| formula | case | method | remark | result |
|---|---|---|---|---|
| Hf0.5Zr0.5O2 with the monoclinic P21/c structure, In acceptors on 18.8% of the cation sublattice, O-site vacancies (4.69%) providing charge compensation | unstressed, disorder represented by a single Hf13Zr13In6O61 quasirandom cell | PBEsol | - | mean static permittivity (at fixed strain) 18.1; lowest principal static permittivity (at fixed strain) 15.5; middle principal static permittivity (at fixed strain) 18.7; highest principal static permittivity (at fixed strain) 20.0 |
| ZrO2 with the monoclinic P21/c structure, Mg acceptors on 3.12% of the cation sublattice, O-site vacancies (1.56%) providing charge compensation | in-plane cell vectors of the polar phase's (001) plane scaled by +3% biaxial strain, own orientation of lowest energy, one special quasi-random Zr31MgO63 cell | r2SCAN | not checked against measurements | mean static permittivity (at fixed strain) 20.2; static permittivity normal to the film (at fixed strain, with its long axis in the film's plane and its twofold axis in the film's plane) 21.8; mean optical permittivity 4.76; lowest principal static permittivity (at fixed strain) 17.4; middle principal static permittivity (at fixed strain) 21.3; highest principal static permittivity (at fixed strain) 21.8 |
| rutile TiO2 with 2 La for Ti and 1 O vacancy in 8 formula units | lowest arrangement found, stress-free, space group P1, the ideal rutile cell's axes a ≤ b, single domain at 0 K and fixed strain | PBEsol | the same calculation in r2SCAN+rVV10 missed its lab check; the rutile cell is probably only metastable; the rutile cell is partly reconstructed; undoped rutile TiO2 comes out much too soft | mean static permittivity 27.2; static permittivity along a 23.6; static permittivity along b 24.3; static permittivity along c 33.6 |
| polar orthorhombic (Pca21) HfO2 with Ca on 6.25% of the cation sites and compensating vacancies on 3.12% of the O sites | stress-free, one quasi-random Hf30Ca2O62 cell | r2SCAN+rVV10 | - | mean static permittivity (at fixed strain) 20.7; static permittivity along the long axis a (at fixed strain) 18.7; static permittivity along b (at fixed strain) 21.4; static permittivity along the polar axis c (at fixed strain) 22.0 |
| HfO2:Y (Pca2₁, 6.25% cation-site substitution, 1.56% of O sites vacant for charge balance) | unstressed, disorder represented by a single Hf30Y2O63 quasirandom cell | PBEsol | - | mean static permittivity (at fixed strain) 22.3; static permittivity along the long axis a (at fixed strain) 19.8; static permittivity along b (at fixed strain) 24.1; static permittivity along the polar axis c (at fixed strain) 23.0 |
| Sr-doped rock-salt MgO (1 Sr replacing Mg in 16 formula units) | stress-free, space group Im-3m, pseudocubic axes a ≤ b ≤ c, single domain at 0 K and fixed strain | r2SCAN+rVV10 with PBEsol's Born charges and ε∞ | this method missed its lab check; r2SCAN+rVV10 misses the rise in permittivity seen in real (Be,Mg)O films | mean static permittivity 12.2; static permittivity along a 12.2; static permittivity along b 12.2; static permittivity along c 12.2 |
| monoclinic ZrO2 (P21/c) alloyed with Te at 3.12% of the metal sites | unstressed, disorder represented by a single Zr31TeO64 quasirandom cell | LDA | - | mean static permittivity (at fixed strain) 20.2; lowest principal static permittivity (at fixed strain) 16.7; middle principal static permittivity (at fixed strain) 21.3; highest principal static permittivity (at fixed strain) 22.6 |
| 8-formula-unit SrTiO3 perovskite supercell with 3 Ba substituted for Sr | one quasi-random cell, stress-free, space group Cm, pseudocubic axes a ≤ b ≤ c, single domain at 0 K and fixed strain | LDA | the same calculation in r2SCAN+rVV10 missed its lab check; functionals disagree over twofold along one direction; the cell is polar, so this may be a frozen ferroelectric's response; omits the quantum motion that keeps real SrTiO3 non-polar | mean static permittivity 308; static permittivity along a 351; static permittivity along b 286; static permittivity along c 286 |
| Ca,Mo-codoped polar orthorhombic HfO2 (Pca2₁) with 6.25% Ca and 6.25% Mo on the cation sites | unstressed, disorder represented by a single Hf28Ca2Mo2O64 quasirandom cell | r2SCAN+rVV10 | - | mean static permittivity (at fixed strain) 23.4; static permittivity along the long axis a (at fixed strain) 20.4; static permittivity along b (at fixed strain) 25.3; static permittivity along the polar axis c (at fixed strain) 24.5 |
| anatase-based superlattice with TiO2 and ZrO2 layers parallel to the (100) plane | 1 and 1 cation planes in turn, stress-free, space group P21/m, the ideal anatase cell's axes, single domain at 0 K and fixed strain | r2SCAN+rVV10 with PBEsol's Born charges and ε∞ | this method missed its lab check | mean static permittivity 26.4; static permittivity normal to the layers 21.8; static permittivity along a 22.3; static permittivity along b 38.5; static permittivity along c 18.6 |
| monoclinic (P21/c) Hf0.5Zr0.5O2 with Ti on 6.25% of the cation sites | clamped to the polar phase's (111) plane at +1% biaxial strain, in its own lowest orientation, one quasi-random Hf15Zr15Ti2O64 cell | r2SCAN | not checked against measurements | mean static permittivity (at fixed strain) 21.6; static permittivity normal to the film (at fixed strain, with its long axis at about 55° to the film's normal, its twofold axis at about 55° to the film's normal and the normal within its obtuse angle) 23.2; mean optical permittivity 5.00; lowest principal static permittivity (at fixed strain) 17.7; middle principal static permittivity (at fixed strain) 23.1; highest principal static permittivity (at fixed strain) 24.0 |
| ZrO2 with the monoclinic P21/c structure, Y acceptors on 6.25% of the cation sublattice, O-site vacancies (1.56%) providing charge compensation | in-plane cell vectors of the polar phase's (001) plane scaled by +3% biaxial strain, own orientation of lowest energy, one special quasi-random Zr30Y2O63 cell | PBEsol | not checked against measurements | mean static permittivity (at fixed strain) 20.6; static permittivity normal to the film (at fixed strain, with its long axis in the film's plane and its twofold axis in the film's plane) 22.4; mean optical permittivity 5.18; lowest principal static permittivity (at fixed strain) 18.0; middle principal static permittivity (at fixed strain) 21.4; highest principal static permittivity (at fixed strain) 22.5 |
| polar orthorhombic (Pca21) Hf0.5Zr0.5O2 with Zn on 3.12% of the cation sites and compensating vacancies on 1.56% of the O sites | (001) film at -2% biaxial strain, one quasi-random Zr16Hf15ZnO63 cell | PBEsol | not checked against measurements | mean static permittivity (at fixed strain) 23.4; static permittivity normal to the film (at fixed strain) 26.3; mean optical permittivity 5.31; static permittivity along the long axis a (at fixed strain) 20.0; static permittivity along b (at fixed strain) 24.0; static permittivity along the polar axis c (at fixed strain) 26.3 |
| HfO2 with the monoclinic P21/c structure, Sr acceptors on 6.25% of the cation sublattice, O-site vacancies (3.12%) providing charge compensation | in-plane cell vectors of the polar phase's (001) plane scaled by +2% biaxial strain, own orientation of lowest energy, one special quasi-random Hf30Sr2O62 cell | LDA | not checked against measurements | mean static permittivity (at fixed strain) 17.7; static permittivity normal to the film (at fixed strain, with its long axis in the film's plane and its twofold axis in the film's plane) 19.4; mean optical permittivity 4.84; lowest principal static permittivity (at fixed strain) 15.2; middle principal static permittivity (at fixed strain) 18.2; highest principal static permittivity (at fixed strain) 19.8 |
| P42/nmc ZrO2 containing 6.25 cation% Al, 6.25 cation% Sc and compensating vacancies on 3.12% of O sites | unstressed, disorder represented by a single Zr28Al2Sc2O62 quasirandom cell | r2SCAN+rVV10 | this method missed its lab check; the tetragonal cell is distorted, and is tetragonal only on average | mean static permittivity (at fixed strain) 31.1; lowest principal static permittivity (at fixed strain) 23.8; middle principal static permittivity (at fixed strain) 32.5; highest principal static permittivity (at fixed strain) 36.9 |
| t-phase HfO2 (P42/nmc) with 3.12% Ba (cation-site basis) and 1.56% compensating O vacancies (O-site basis) | in-plane cell vectors of the polar phase's (111) plane scaled by +1% biaxial strain, own orientation of lowest energy, one special quasi-random Hf31BaO63 cell | LDA | the same calculation in r2SCAN+rVV10 missed its lab check; the tetragonal cell is distorted, and is tetragonal only on average | mean static permittivity (at fixed strain) 31.4; static permittivity normal to the film (at fixed strain, with its fourfold axis at about 55° to the film's normal) 27.1; lowest principal static permittivity (at fixed strain) 26.1; middle principal static permittivity (at fixed strain) 27.8; highest principal static permittivity (at fixed strain) 40.2 |
| anatase TiO2 with 1 Sr for Ti and 2 interstitial H in 8 formula units | lowest arrangement found, stress-free, space group P2, the ideal anatase cell's axes a ≤ b, single domain at 0 K and fixed strain | r2SCAN+rVV10 with PBEsol's Born charges and ε∞ | this method missed its lab check | mean static permittivity 31.3; static permittivity along a 35.1; static permittivity along b 35.1; static permittivity along c 23.8 |
| monoclinic Hf0.5Zr0.5O2 (P21/c) alloyed with Ge at 6.25% of the metal sites | in-plane cell vectors of the polar phase's (001) plane scaled by +2% biaxial strain, own orientation of lowest energy, one special quasi-random Hf15Zr15Ge2O64 cell | LDA | not checked against measurements | mean static permittivity (at fixed strain) 18.6; static permittivity normal to the film (at fixed strain, with its long axis in the film's plane and its twofold axis in the film's plane) 21.0; mean optical permittivity 5.10; lowest principal static permittivity (at fixed strain) 15.8; middle principal static permittivity (at fixed strain) 18.8; highest principal static permittivity (at fixed strain) 21.0 |
| anatase TiO2 with 1 Al for Ti and 1 Cl for O in 16 formula units | lowest arrangement found, stress-free, space group P1, the ideal anatase cell's axes a ≤ b, single domain at 0 K and fixed strain | r2SCAN+rVV10 with PBEsol's Born charges and ε∞ | this method missed its lab check; the cell is polar, so this may be a frozen ferroelectric's response | mean static permittivity 56.5; static permittivity along a 48.6; static permittivity along b 91.9; static permittivity along c 29.0 |
| Hf0.5Zr0.5O2 with the monoclinic P21/c structure, Gd acceptors on 6.25% of the cation sublattice, O-site vacancies (1.56%) providing charge compensation | in-plane cell vectors of the polar phase's (001) plane scaled by -1% biaxial strain, own orientation of lowest energy, one special quasi-random Hf15Zr15Gd2O63 cell | r2SCAN | not checked against measurements | mean static permittivity (at fixed strain) 18.1; static permittivity normal to the film (at fixed strain, with its long axis along the film's normal and its twofold axis in the film's plane) 15.7; mean optical permittivity 4.65; lowest principal static permittivity (at fixed strain) 15.4; middle principal static permittivity (at fixed strain) 19.2; highest principal static permittivity (at fixed strain) 19.7 |
| ZrO2 with the monoclinic P21/c structure, Ba acceptors on 3.12% of the cation sublattice, O-site vacancies (1.56%) providing charge compensation | in-plane cell vectors of the polar phase's (001) plane scaled by -1% biaxial strain, own orientation of lowest energy, one special quasi-random Zr31BaO63 cell | r2SCAN+rVV10 | not checked against measurements | mean static permittivity (at fixed strain) 19.6; static permittivity normal to the film (at fixed strain, with its long axis along the film's normal and its twofold axis in the film's plane) 16.8; mean optical permittivity 4.90; lowest principal static permittivity (at fixed strain) 16.4; middle principal static permittivity (at fixed strain) 20.9; highest principal static permittivity (at fixed strain) 21.4 |
| Y+V co-substituted ZrO2 with the tetragonal P42/nmc structure (cation-site fractions: 9.38% Y, 9.38% V) | unstressed, disorder represented by a single Zr26Y3V3O64 quasirandom cell | PBEsol | the same calculation in r2SCAN+rVV10 missed its lab check | mean static permittivity (at fixed strain) 39.1; lowest principal static permittivity (at fixed strain) 26.2; middle principal static permittivity (at fixed strain) 39.7; highest principal static permittivity (at fixed strain) 51.3 |
| t-phase HfO2 (P42/nmc) with 6.25% Y (cation-site basis) and 1.56% compensating O vacancies (O-site basis) | in-plane cell vectors of the polar phase's (001) plane scaled by +2% biaxial strain, own orientation of lowest energy, one special quasi-random Hf30Y2O63 cell | LDA | the same calculation in r2SCAN+rVV10 missed its lab check; the tetragonal cell is distorted, and is tetragonal only on average | mean static permittivity (at fixed strain) 28.4; static permittivity normal to the film (at fixed strain, with its fourfold axis in the film's plane) 27.1; lowest principal static permittivity (at fixed strain) 17.7; middle principal static permittivity (at fixed strain) 26.7; highest principal static permittivity (at fixed strain) 40.8 |
| monoclinic (P21/c) Hf0.5Zr0.5O2 with La on 6.25% of the cation sites, Ce on 3.12% of the cation sites and compensating vacancies on 1.56% of the O sites | stress-free, one quasi-random Zr15Hf14La2CeO63 cell | LDA | - | mean static permittivity (at fixed strain) 19.8; lowest principal static permittivity (at fixed strain) 16.7; middle principal static permittivity (at fixed strain) 20.7; highest principal static permittivity (at fixed strain) 22.1 |